DFT results

compound  case  method  remark  number of Bader electrons that the electrode gains from the defect  Bader charge of the N atom [e]
interstitial N in a stack of monoclinic HfO$_2$(010) sandwiched between TiN(001) electrodes  2.1 Å from the electrode's outer plane at interface 1, 9.4×10¹³ per cm²  LAK  one site in one model; the defect moves or rebonds away from this site  -1.46  -1.86